First-principles data

SiHI₃ adsorbed on Si-terminated t-WSi₂(112); rev-vdW-DF2 (remark: a pose with a barely broken bond is lower; some starts fell apart, so it may be short-lived); longest I-Si bond length in the adsorbate: 2.47 Å; adsorbate Si–H bond length: 1.49 Å